First-principles data

DFT-PBEsol predicts that cubic ZnTeO4 (space group No. 216) has a bulk modulus B_0 of 64 GPa.

rev-vdW-DF2 gives rock-salt TiC a calculated band gap of 0.00 eV.

DFT-PBEsol gives cubic Ba2BiTaO6 (space group Fm-3m) (+3% uniaxial strain along [111]) a volume per atom of 15.8 Å³/atom.

rigid-ion Morse (force field) predicts that orthorhombic TiSi2O6 (space group No. 21) (-1% (001) biaxial strain) has an elastic strain energy of 1.156 meV/atom and a mean in-plane stress σ_∥ (positive = tensile) of -1.196 GPa.

PET-MAD-S 1.6 (machine-learned potential) predicts that Sc2Al3BN6 (space group Cm) has a lowest optical-branch frequency at the BZ center (negative for an imaginary mode) of -382.2 1/cm.

DFT-PBEsol predicts that a sheet of ZrSnS4 has a lowest optical-branch frequency at the BZ center (negative for an imaginary mode) of 27.44 1/cm.

PBE+D3(BJ) predicts that trigonal Ti2SSe3 (space group No. 156) has a density ρ of 4.943 g/cc, an average distance from each atom to its closest neighbor of 2.514 Å, a lattice parameter along the a axis of 3.414 Å, a lattice parameter c of 12.13 Å and an average of the 6 shortest interatomic distances from the Ti site of 2.528 Å.

DFT-PBEsol predicts that ε-Ag3Sn (space group Pmmn) has a lattice parameter along the a axis of 4.786 Å, a b-axis length of 5.922 Å, a lattice parameter c of 5.124 Å, a density ρ of 10.12 g/cc and an average distance from each atom to its closest neighbor of 2.917 Å. In experiments on it, a = 2.99, c = 4.81 Å (on the paper's own axes) and the density is 9.93 g/cm³ (Cu3Ti type (oP8)).

DFT-PBEsol predicts that a sheet of BiSb5Se3Te6 has an electron affinity χ of 4.42 eV.

DFT-PBEsol predicts that orthorhombic HfNb2TiO8 (space group No. 35) has a lattice parameter along the a axis of 6.731 Å, a b-axis length of 6.737 Å, a lattice parameter c of 6.126 Å, a density ρ of 6.458 g/cc, an average distance from each atom to its closest neighbor of 2.013 Å and a smallest first-neighbour distance of hafnium of 2.069 Å.

DFT-PBEsol predicts that La2Ti2O7 (space group Cmc21) (-0.5% biaxial strain in the (010) plane) has a lowest optical-branch frequency at the BZ center (negative for an imaginary mode) of 47.01 1/cm.

MS2 gives monoclinic CoNi3Si8 (space group No. 12) (under uniaxial strain of +2% in the [010] direction) a volume per atom of 12.9 Å³/atom.

MACE-MPA-0 (machine-learned potential) gives cubic FeCoNi2 (space group No. 225) a lowest optical-branch frequency at the BZ center (negative for an imaginary mode) of 157.4 1/cm.

DFT-PBEsol gives β-Ge3N4 (space group No. 176) a lowest optical-branch frequency at the BZ center (negative for an imaginary mode) of 105.0 1/cm and an average ε_∞ of 5.186.

PBE+D3 gives monoclinic Cu2In2S3Se (space group No. 5) (-1.5% biaxial strain in (001), no Poisson relaxation) an elastic strain energy of 5.603 meV/atom and a mean in-plane stress σ_∥ (positive = tensile) of -2.553 GPa.

DFT-PBE predicts that cubic CdZnIn4O8 (space group No. 216) (under uniaxial strain of +1.5% in the [001] direction) (remark: doubtful) has a hole conductivity effective mass (directional harmonic mean) of 2.733 m_e.